[one-shot HSE06 on r2SCAN+rVV10 orbitals and geometries] isolated slab with 6 metal-atom layers built from bulk P42/nmc Hf0.5Zr0.5O2 in the (101) orientation, indexing cell 3.6 × 3.6 × 5.2 Å, Hf–Zr alternating-plane order, bare faces, 2 In-for-Hf and 1 O vacancy per 45 Å² cell, dopants in the second cation layer from the surface (remark: the same calculation in r2SCAN+rVV10 missed its lab check; the doped film is only metastable; the doped film is only metastable with the dopants in the middle; includes a rearrangement of a face with the dopants in the middle): In segregation energy relative to the film center, negative when favorable = -0.441 eV per In